Computed values

DFT-PBEsol run on (0001)-oriented LiFe6Ge4 surface (space group R-3m, rhombohedral), 19.1 Å slab finished: density of states within about 0.2 eV of the Fermi level = 0.814 states/eV per atom, largest spin moment on one atom = 2.005 μB
DFT-PBEsol run on K2PO3F (dipotassium monofluorophosphate) (space group Pnma, orthorhombic), v_{K}^0 center (7-fold site), periodic cell with 28 atoms (remark: doubtful) finished: net spin moment of the cell = 0.395 μB, largest spin moment on one atom = 0.065 μB
EAM (force field) run on (001)-oriented AgCu6 surface (space group C2/m, monoclinic), 5.7 Å slab finished: surface energy = 1.7 J/m²
PW91 run on K2AgBiSb2 (space group P-4m2, tetragonal), v_{Ag}^0 center, 24-atom cell, μ_i = μ_i(pure element) (remark: doubtful: it includes the strain energy of another functional's geometry) finished: formation energy = 0.5 eV
PBEsol+D3(BJ) run on SrAlGeH (space group P3m1), neutral Al vacancy, 36-atom cell finished: calculated widest gap near the Fermi level = 0.572 eV, calculated gap between filled and empty levels = 0.000 eV
MACE-MPA-0 (machine-learned potential) run on YTh3 (space group Pm-3m, cubic) finished: volume = 32 Å³ per atom
DFT-PBE run on γ-nickel(II) orthosilicate, Si_{Ni}^0 center, periodic cell with 28 atoms finished: net spin moment of the cell = 12 μB, largest spin moment on one atom = 1.504 μB
AM05 run on K2Mg3Ga3 (space group R3m, rhombohedral), v_{Mg}^0 center (next to 4 Ga and 4 K), periodic cell with 32 atoms finished: density of states within about 0.4 eV of the Fermi level = 0.324 states/eV per atom
DFT (LDA) run on NbNiAl2 (space group I-4m2, tetragonal) finished: density of states within about 0.2 eV of the Fermi level = 0.870 states/eV per atom, mean Fermi velocity = 2.983 10⁵ m/s
DFT-PBEsol run on YScInN3 (space group P3m1, trigonal), Y_{In}^0 center, 24-atom cell, μ_i = μ_i(pure element) finished: formation energy = -3.8 eV
PET-OMat-S (machine-learned potential) run on ordered Cs2Sb1.5As1.5 (space group Cm, monoclinic) finished: bulk modulus = 10 GPa
DFT (r2SCAN) run on ε-indium monoselenide (space group P-6m2, hexagonal), ultrathin sheet, 3-layer finished: ionization energy = 5.8 eV
PBE+D3(BJ) run on (100)-oriented SrBiO2I surface (space group Cmcm, orthorhombic), 11.7 Å slab finished: ionization energy = 6.0 eV
DFT-PBE run on Ag5InSn2 (space group Pmm2, orthorhombic), Ga_{Sn} center (site 2 of 2), Ga doping level: 25% finished: density of states within about 0.4 eV of the Fermi level = 0.309 states/eV per atom
r2SCAN+D3(BJ)-ATM run on MgBe2As2 (space group P-3m1), neutral Be-on-Mg antisite, 45-atom cell, from the pure elements finished: formation energy = 2.0 eV
DFT-PBE run on La2LuScO6 (space group Pm, monoclinic), v_{O}^0 center (site 4 of 6), periodic cell with 30 atoms finished: calculated widest gap near the Fermi level = 2.712 eV, calculated gap between filled and empty levels = 0.478 eV
r2SCAN+D3(BJ) run on TiTaSi4 (space group Amm2, orthorhombic), v_{Si}^0 center (site 1 of 4), periodic cell with 30 atoms finished: density of states within about 0.4 eV of the Fermi level = 0.287 states/eV per atom
r2SCAN+D3(BJ) run on TiMoS4 (space group P-6m2, hexagonal) finished: density of states within about 0.4 eV of the Fermi level = 0.168 states/eV per atom
DFT (LDA) run on CuSnO2 (space group P4mm, tetragonal), ultrathin sheet, 2-layer finished: cleavage energy = 0.2 J/m²
DFT (r2SCAN) run on (11-20)-oriented TiP-type HfAs surface (space group P63/mmc, hexagonal), 5.6 Å slab finished: density of states within about 0.2 eV of the Fermi level = 0.394 states/eV per atom
DFT-PBEsol run on Zr3NbW2N6 (space group Cm) finished: volume = 11 Å³ per atom
DFT-PBEsol run on TaNbO5 (space group P2/m) finished: formation energy = -2.7 eV per atom
AM05 run on β-gallium(III) oxide (space group C2/m, monoclinic), v_{Ga}^0 center (4-fold site), periodic cell with 30 atoms finished: calculated widest gap near the Fermi level = 2.013 eV, calculated gap between filled and empty levels = 0.000 eV; vs experiment: undoped Ga2O3 (β, C2/m): band gap 4.6 eV
PW91 run on (110)-oriented B2 MnRh surface, 12.7 Å slab finished: magnetic moment = 2.1 μB per atom